Calculated properties

RhCu7 (P-6m2), at 5 GPa by DFT-LDA -> electronic density of states near the Fermi level (within about 0.2 eV) 0.394 states/eV per atom
B4N2PSb (#8) by hybrid DFT (HSE06) -> electronic density of states near the Fermi level (within about 0.2 eV) 0.097 states/eV per atom
CdCu4S5 (I-4), on the lattice of MnCu4S5 by DFT (r2SCAN) -> electronic density of states near the Fermi level (within about 0.2 eV) 0.673 states/eV per atom
RuAl5 (#123) by DFT-LDA (remark: doubtful) -> electronic density of states near the Fermi level (within about 0.2 eV) 0.310 states/eV per atom
TiTaNi5Pt (#25) by DFT (PBEsol) -> electronic density of states near the Fermi level (within about 0.2 eV) 1.319 states/eV per atom, Hill shear modulus 78.16 GPa, isotropic Young's modulus in the Voigt–Reuss–Hill (VRH) scheme 211.0 GPa, Poisson's ratio (Voigt–Reuss–Hill average) 0.350, polycrystalline longitudinal elastic wave velocity vl 5.284 km/s, vt (polycrystal) 2.538 km/s
W5Co (#65), -2.25% uniaxial strain along [100], other dimensions held by DFT (r2SCAN) -> electronic density of states near the Fermi level (within about 0.2 eV) 0.516 states/eV per atom, spin polarisation of the electronic states near the Fermi level 6.08 %, largest on-site spin moment 1.740 μ_B
Fe2PtPd (#47) by WC -> electronic density of states near the Fermi level (within about 0.2 eV) 0.633 states/eV per atom, ⟨vF⟩ 4.532 10⁵ m/s, spin polarisation of the electronic states near the Fermi level -43.41 %, largest on-site spin moment 2.903 μ_B
La4O3 (I4/mmm), -0.5% biaxial strain in the (001) plane by AM05 -> electronic density of states near the Fermi level (within about 0.2 eV) 0.653 states/eV per atom